DFT results

1. RuTlTeO6 in P312, neutral Cu interstitial, 27-atom cell: HSE06 net μ_spin per cell 4 μB, maximum site-projected spin moment 1.144 μB
2. Pd8AuIn2 in Immm, (001) surface, 12.0 Å film: BLYP (remark: doubtful: it includes the strain energy of another functional's geometry) surface energy 0.90 J/m²